Simulation summary

KAlTe₂ (space group I4/mcm); r²SCAN; atomic volume: 33 Å³/atom
Pb₂PtO₆ (space group Pnnm); HSE06; computed bandgap: 1.0 eV
HgSc₁₆Ge₇Se₃₂ (111) (space group P-43m); r²SCAN; surface energy per unit area: 0.5 J m⁻²
Gd2Si2O7 (space group P-1); HSE06, on the structure from r2SCAN; electronic dielectric constant: 3.25
Ti₂ON₂ (space group P1); HSE06; magnetization M: 0.0 μB/atom
Mg₄VO₅ (space group I4/m); r²SCAN; atomic volume: 9 Å³/atom
CaVO₂ (space group R-3m); r2SCAN+U; theoretical density: 4.40 g/cm^3; E_compound − E_competing phases: 26 meV/atom
MnRh₄ (space group I4/m), neutral Rh monovacancy, Rh-rich conditions; r²SCAN; energy of formation: 1.9 eV
strontium pyrotantalate (space group Cmcm); a search for hops corrected in HSE06 (with a learned potential, which alone relaxed some or all structures); HSE06 migration barrier of interstitial Cu along the lowest-energy path: 0.323 eV
Y₂O₂(O₂) (space group C2/m); r²SCAN; self-trapped hole (STH) level above Ev: 2.07 eV; self-trapped hole (STH) binding energy: 0.814 eV
Hf₂TaRu₅B₂ (space group P4/mbm); r²SCAN; bulk modulus K: 272 GPa
Bi7GaTi16O44 (space group P1); r2SCANh; computed bandgap: 3.5 eV
Nd₈NiCr₇O₂₄ (space group P-1); r2SCAN+U; theoretical density: 7.05 g/cm^3; E_compound − E_competing phases: 6 meV/atom
wurtz-stannite Ag₂CdGeS₄ (010), atoms: as cut; r2SCAN+rVV10; VBM depth below vacuum (semi-local functional): 5.18 eV; semilocal electron affinity χ = E_vac − EC: 4.04 eV
Mg3Se2S (space group Cc); r2SCAN+rVV10; self-trapped hole (STH) level above Ev: 0.61 eV; self-trapped hole (STH) binding energy: 0.173 eV
Fe2Co2Ge (space group R-3m); r²SCAN; atomic volume: 12 Å³/atom
HgBeSe2 (space group P-4m2); a fit to the RPA's screening (on r2SCAN's bands); screening wavenumber: 1.23 Å⁻¹
Nb₃Te (321) (space group Pm-3n); LDA; surface energy per unit area: 2.1 J m⁻²
Ta₂Be₃Al (space group P6₃/mmc); r²SCAN; magnetization M: 0.0 μB/atom
LiSn₃ (space group I4/mmm); r2SCAN+rVV10; theoretical density: 6.22 g/cm^3; E_compound − E_competing phases: 98 meV/atom; energy of cohesion: 3.08 eV/atom; total DOS at the Fermi energy: 0.36 per eV per atom
beta-InGaO₃; r2SCAN+rVV10; theoretical density: 6.32 g/cm^3; E_compound − E_competing phases: 10 meV/atom; energy of cohesion: 4.87 eV/atom
TiRh₂Cu (221) (space group P4/mmm); r2SCAN+rVV10; surface energy per unit area: 2.7 J m⁻²
Cu₁₆Fe₈SnSi₇Se₃₂ (space group C2); r²SCAN; bulk modulus K: 70 GPa
γ-CuBr (space group F-43m), (110) surface; HSE06, as a correction to r2SCAN+rVV10; HSE06 ionization potential: 6.21 eV; electron affinity χ of the lowest-energy surface calculated with HSE06: 3.99 eV